Computed values

## regular O atom (as a self-trapping site) near the interface of amorphous Al2O3 on amorphous InGaZn4O7, interface 1, depth 5.6 Å into a-InGaZn₄O₇, CN(In) = 1, CN(Zn) = 2
HSE results
remark: one site in one model; shallow levels aren't counted
most stable defect charge state with the Fermi energy at the amorphous InGaZn₄O₇ valence-band edge: 1 e
defect charge state with the Fermi level at the conduction band edge of amorphous InGaZn₄O₇: 0.00 e